{"formula": "PbLu2Br2", "sg": "R-3m", "xc": "HSE06 hybrid DFT", "calculated lowest direct bandgap [eV]": 1.07, "calculated E_g (with SOC) [eV]": 0.00}